PBE+D3(BJ) run on CuGaI4 [C2/m], sheet, 2 layers (remark: doubtful) finished: avg. NN distance r_NN = 2.758 angstrom
GGA-PBEsol run on stishovite (O₂Si), (100) face, 8.4 Å thin film finished: avg. NN distance r_NN = 1.743 angstrom, height difference between the highest and lowest nuclei in the film = 8.126 angstrom, smallest interatomic separation = 1.701 angstrom
GGA-PBEsol run on Hf2VCN2 [Imm2], (010) surface, 4.4 Å film (remark: not the ground state; doubtful) finished: avg. NN distance r_NN = 2.110 angstrom, height difference between the highest and lowest nuclei in the film = 2.467 angstrom, smallest interatomic separation = 2.055 angstrom
GGA-PBE run on Au₂Na₂SeTe(010) surface [Amm2], 7.0 Å thin film finished: avg. NN distance r_NN = 2.685 angstrom, height difference between the highest and lowest nuclei in the film = 5.318 angstrom, smallest interatomic separation = 2.470 angstrom
GGA-PBE run on CHf₂N₂Ti(010) surface [Imm2], 4.5 Å thin film finished: avg. NN distance r_NN = 2.168 angstrom, height difference between the highest and lowest nuclei in the film = 2.414 angstrom, smallest interatomic separation = 2.142 angstrom
GGA-PBEsol run on HfMoN₂(100) surface [Pnnm], 10.1 Å thin film finished: avg. NN distance r_NN = 2.161 angstrom, height difference between the highest and lowest nuclei in the film = 8.717 angstrom, smallest interatomic separation = 2.095 angstrom
r²SCAN run on C14 Os₂Y(101̄0) surface [P6₃/mmc], 9.1 Å thin film finished: avg. NN distance r_NN = 2.659 angstrom, height difference between the highest and lowest nuclei in the film = 7.867 angstrom, smallest interatomic separation = 2.440 angstrom
GGA-PBE run on Al₅Cd(001) surface [P2/m], 21.6 Å thin film finished: avg. NN distance r_NN = 2.868 angstrom, height difference between the highest and lowest nuclei in the film = 19.49 angstrom, smallest interatomic separation = 2.821 angstrom
GGA-PBE run on GeSi3C3Sn [P3m1], (11-20) surface, 8.5 Å film finished: avg. NN distance r_NN = 1.959 angstrom, height difference between the highest and lowest nuclei in the film = 8.395 angstrom, smallest interatomic separation = 1.774 angstrom
GGA-PBEsol run on Ni2GeSi [P21/m], (010) surface, 8.4 Å film finished: avg. NN distance r_NN = 2.264 angstrom, height difference between the highest and lowest nuclei in the film = 6.920 angstrom, smallest interatomic separation = 2.224 angstrom
r²SCAN run on ordered Ga₀.₄Al₀.₆Sb(112̄0) surface [Cm], 8.7 Å thin film finished: avg. NN distance r_NN = 2.654 angstrom, height difference between the highest and lowest nuclei in the film = 7.155 angstrom, smallest interatomic separation = 2.634 angstrom
r²SCAN run on SnGeSb2Te5 [Cm], (010) surface, 12.4 Å film finished: avg. NN distance r_NN = 2.808 angstrom, height difference between the highest and lowest nuclei in the film = 9.864 angstrom, smallest interatomic separation = 2.718 angstrom
GGA-PBEsol run on AgMg₃, (0001) film, about 12 Å thick, with zinc in place of the outermost silver finished: avg. NN distance r_NN = 2.975 angstrom, vertical height h between the lowest and highest atoms = 10.01 angstrom, distance from a substituted site to the nearest host atom in the film = 2.938 angstrom
GGA-PBE run on TaV₄, (110) film, slab thickness ca. 8 Å, Miller indices {321} in the underlying cubic lattice, Nb substitution at the outermost V positions finished: avg. NN distance r_NN = 2.537 angstrom, vertical height h between the lowest and highest atoms = 7.252 angstrom
GGA-PBE run on C₂HfSi(112̄0) surface [R3m], 6.6 Å thin film finished: avg. NN distance r_NN = 1.929 angstrom, height difference between the highest and lowest nuclei in the film = 5.289 angstrom, smallest interatomic separation = 1.826 angstrom
r²SCAN run on FeB-type SiTi(100) surface [Pnma], 12.9 Å thin film finished: avg. NN distance r_NN = 2.458 angstrom, height difference between the highest and lowest nuclei in the film = 11.38 angstrom, smallest interatomic separation = 2.365 angstrom